Calculations on In2S3 (indium sulphide) (space group R-3c, No. 167) with r2SCAN+rVV10 yield a formation energy of -0.8 eV/atom. As measured, In2S3 (I41/amd) has a formation enthalpy of -85 kcal/mol (298 K). Calculations on CaTa8O18F6 (space group Pmmm, No. 47) with r2SCAN yield a formation energy of -3.2 eV/atom. With r2SCAN, we obtain for MgPt5Si (space group P4/mmm, No. 123) a formation energy of -0.7 eV/atom. With r2SCAN, we obtain for Ag6Hg3In2 (space group P-3, No. 147) a formation energy of 0.0 eV/atom. With r2SCAN, we obtain for Y24UMo3O48 (space group R-3, No. 148) a formation energy of -3.6 eV/atom. With r2SCAN+U, we obtain for Mg3CoO4 (space group Pm-3m, No. 221) a formation energy of -2.6 eV/atom. With r2SCAN, we obtain for YIr3 (space group P63/mmc) a formation energy of -0.7 eV/atom. Calculations on Na6TaSbS8 (space group P-4) with r2SCAN+rVV10 yield a formation energy of -1.1 eV/atom. With r2SCAN+U, we obtain for Mg7Fe2O9 (space group C2/m) a formation energy of -2.7 eV/atom. With r2SCAN, we obtain for Cu7S4 (space group P6_3/mmc, No. 194) (without spin polarization) a formation energy of -0.2 eV/atom. Calculations on Cr3B4 (space group Immm, No. 71) with r2SCAN yield a formation energy of -0.4 eV/atom. In the lab, it shows a formation enthalpy of -281.2 kJ/mol (orthorhombic, 298 K). Calculations on Sc3NbO (space group Pm-3m, No. 221) with r2SCAN yield a formation energy of -1.2 eV/atom. With r2SCAN, we obtain for Ba31O30(OH)Br (space group I4mm, No. 107) a formation energy of -2.7 eV/atom. Calculations on La2HfN3 (space group P4/nmm) with r2SCAN yield a formation energy of -1.6 eV/atom. Calculations on Rh2TiSn (space group P4/mmm) with r2SCAN yield a formation energy of -0.6 eV/atom. With r2SCAN+rVV10, we obtain for Na2Si4O9 (sodium tetrasilicate) (space group P2_1/c, No. 14) a formation energy of -2.8 eV/atom. With r2SCAN, we obtain for MgB2C2 (space group Cmce, No. 64) a formation energy of -0.2 eV/atom. Calculations on Mg8MnMo15O32 (space group P-1, No. 2) with r2SCAN+U yield a formation energy of -2.2 eV/atom. Calculations on Ta8InTe (space group Cmcm) with r2SCAN+rVV10 yield a formation energy of 0.0 eV/atom. With r2SCAN, we obtain for Ti20SbS36 (space group P-3m1, No. 164) a formation energy of -1.5 eV/atom. With r2SCAN, we obtain for BaNb4O6 (space group P4/mmm, No. 123) a formation energy of -2.7 eV/atom. With r2SCAN, we obtain for rock salt gadolinium monotelluride a formation energy of -1.6 eV/atom. Calculations on AcRhAsO (space group P4/nmm, No. 129) with PBEsol yield a formation energy of -2.0 eV/atom. With r2SCANh, we obtain for TlLa16Ir15O48 (space group P-1) a formation energy of -2.3 eV/atom. With r2SCAN, we obtain for Ti5Ta2Si2N10 (space group P-3m1) a formation energy of -1.6 eV/atom. With r2SCAN+rVV10, we obtain for K8Sr8PbSn7HCl38F (space group P1, No. 1) a formation energy of -2.1 eV/atom. Calculations on PbCu4Au3O12 (space group Cmmm, No. 65) with r2SCAN yield a formation energy of -0.5 eV/atom. Calculations on Hf2CS2 (space group P-3m1, No. 164) with r2SCAN yield a formation energy of -1.4 eV/atom. With r2SCAN, we obtain for Zr5Hg4C4 (space group P-3m1, No. 164) a formation energy of -0.7 eV/atom. Calculations on Ni3GeSe2 (space group P6_3/mmc, No. 194) with r2SCAN yield a formation energy of -0.2 eV/atom. With r2SCAN, we obtain for V57Te7 (space group Im-3m) a formation energy of 0.0 eV/atom. With r2SCAN+U, we obtain for Li2Ni2Mo3O12 (space group Pnma) a formation energy of -1.9 eV/atom.